Calculated properties

Ag4SiSe4 (Cm, no. 8), (010) surface, d_slab = 13.2 Å by DFT-PBEsol => surface energy 0.27 J/m²
Y2PdCuAl4 (Amm2, no. 38), (010) surface, d_slab = 4.2 Å by DFT-PBEsol => surface energy 1.59 J/m²
Zn3SSe2 (Cc, no. 9), (010) surface, d_slab = 11.8 Å by Stillinger-Weber (force field) => surface energy 1.04 J/m²
ordered In0.4Ga0.4Al0.2N (C2, no. 5), (100) surface, d_slab = 3.7 Å by DFT-PBEsol => surface energy 2.29 J/m²